GdY7O12 (space group I212121) was studied in r2SCAN and HSE06 (remark: signs depend on the cell's orientation), where its piezoelectric stress coefficient (e14) equals 0.00 C/m², its piezoelectric stress coefficient (e25) equals 0.00 C/m² and its piezoelectric stress coefficient (e36) equals 0.01 C/m².

Within r2SCAN+rVV10 and r2SCAN, diindium pentatelluride(I) (remark: signs depend on the cell's orientation) is found to have a piezoelectric stress coefficient (e11) of 2.10 C/m², a piezoelectric stress coefficient (e12) of 0.01 C/m², a piezoelectric stress coefficient (e13) of -0.16 C/m², a piezoelectric stress coefficient (e15) of -0.92 C/m², a piezoelectric stress coefficient (e24) of -0.06 C/m² and a piezoelectric stress coefficient (e26) of -0.05 C/m².

Within r2SCAN+rVV10 and r2SCAN, Bi2GeSe4 (space group R3m) (remark: signs depend on the cell's orientation) is found to have a piezoelectric stress coefficient (e15) of -0.32 C/m², a piezoelectric stress coefficient (e22) of -0.37 C/m², a piezoelectric stress coefficient (e31) of 0.02 C/m² and a piezoelectric stress coefficient (e33) of -0.84 C/m².

ZnMnO2 (space group I-42d) was studied in r2SCAN+U and HSE06 (remark: signs depend on the cell's orientation), where its piezoelectric stress coefficient (e14) equals 0.71 C/m² and its piezoelectric stress coefficient (e36) equals 0.79 C/m².

Within r2SCAN+U and HSE06, Sc2AlCrO6 (space group R3) (remark: signs depend on the cell's orientation) is found to have a piezoelectric stress coefficient (e11) of 0.09 C/m², a piezoelectric stress coefficient (e14) of -0.02 C/m², a piezoelectric stress coefficient (e15) of 0.09 C/m², a piezoelectric stress coefficient (e22) of -0.18 C/m², a piezoelectric stress coefficient (e31) of 0.37 C/m² and a piezoelectric stress coefficient (e33) of 1.84 C/m².

Within DFT-r2SCAN, Ba2SnOF6 (space group Cc) (remark: signs depend on the cell's orientation) is found to have a piezoelectric stress coefficient (e31) of -0.07 C/m², a piezoelectric stress coefficient (e32) of -0.14 C/m², a piezoelectric stress coefficient (e33) of 0.02 C/m² and a piezoelectric stress coefficient (e35) of -0.09 C/m².

MgFeTi4O10 (space group Amm2) was studied in r2SCAN+U and HSE06 (remark: signs depend on the cell's orientation), where its piezoelectric stress coefficient (e15) equals 0.22 C/m², its piezoelectric stress coefficient (e24) equals 0.01 C/m², its piezoelectric stress coefficient (e31) equals 0.12 C/m², its piezoelectric stress coefficient (e32) equals -0.08 C/m² and its piezoelectric stress coefficient (e33) equals 0.07 C/m².

MgNb3O8 (space group Cm) was studied in PBEsol+U (remark: signs depend on the cell's orientation), where its piezoelectric stress coefficient (e31) equals 0.02 C/m², its piezoelectric stress coefficient (e32) equals -0.34 C/m², its piezoelectric stress coefficient (e33) equals -0.20 C/m² and its piezoelectric stress coefficient (e35) equals -0.12 C/m².

Y3FeAlS7 (space group P63) was studied in r2SCAN and HSE06 (remark: signs depend on the cell's orientation), where its piezoelectric stress coefficient (e14) equals 0.01 C/m², its piezoelectric stress coefficient (e15) equals 0.10 C/m², its piezoelectric stress coefficient (e31) equals -0.08 C/m² and its piezoelectric stress coefficient (e33) equals -0.97 C/m².

LiVO2(TeO3) (space group P212121) was studied in DFT-r2SCAN (remark: signs depend on the cell's orientation), where its piezoelectric stress coefficient (e14) equals -0.77 C/m², its piezoelectric stress coefficient (e25) equals -0.30 C/m² and its piezoelectric stress coefficient (e36) equals -0.49 C/m².

CaYMo2O8 (space group I-4) was studied in r2SCAN+U and HSE06 (remark: signs depend on the cell's orientation), where its piezoelectric stress coefficient (e14) equals -0.28 C/m², its piezoelectric stress coefficient (e15) equals 0.03 C/m², its piezoelectric stress coefficient (e31) equals -0.27 C/m² and its piezoelectric stress coefficient (e36) equals 0.47 C/m².

Sr2SnS4 (space group Ama2) was studied in r2SCAN+rVV10 and r2SCAN (remark: signs depend on the cell's orientation), where its piezoelectric stress coefficient (e15) equals -0.52 C/m², its piezoelectric stress coefficient (e24) equals 0.17 C/m², its piezoelectric stress coefficient (e31) equals -0.37 C/m², its piezoelectric stress coefficient (e32) equals -0.03 C/m² and its piezoelectric stress coefficient (e33) equals 0.33 C/m².

Within r2SCAN+rVV10 and r2SCAN, chalcopyrite CdSiSb2 (remark: signs depend on the cell's orientation) is found to have a piezoelectric stress coefficient (e14) of 0.10 C/m² and a piezoelectric stress coefficient (e36) of -0.13 C/m².

Mg5MnSb4 (space group P3m1) was studied in r2SCAN+rVV10 and PBEsol+U (remark: signs depend on the cell's orientation), where its piezoelectric stress coefficient (e15) equals 0.05 C/m², its piezoelectric stress coefficient (e22) equals -0.11 C/m², its piezoelectric stress coefficient (e31) equals 0.12 C/m² and its piezoelectric stress coefficient (e33) equals -0.14 C/m².

Within DFT-r2SCAN, Y11Nb3O24 (space group P1) (remark: signs depend on the cell's orientation) is found to have a piezoelectric stress coefficient (e11) of -0.38 C/m², a piezoelectric stress coefficient (e12) of -0.15 C/m², a piezoelectric stress coefficient (e13) of -0.15 C/m², a piezoelectric stress coefficient (e14) of -0.39 C/m², a piezoelectric stress coefficient (e15) of -0.04 C/m² and a piezoelectric stress coefficient (e16) of -0.06 C/m².

Within r2SCAN+U and HSE06, BaTaV2O8 (space group P1) (remark: signs depend on the cell's orientation) is found to have a piezoelectric stress coefficient (e21) of -0.57 C/m², a piezoelectric stress coefficient (e22) of 0.80 C/m², a piezoelectric stress coefficient (e23) of 0.16 C/m², a piezoelectric stress coefficient (e24) of -0.19 C/m², a piezoelectric stress coefficient (e25) of -0.79 C/m² and a piezoelectric stress coefficient (e26) of 0.81 C/m².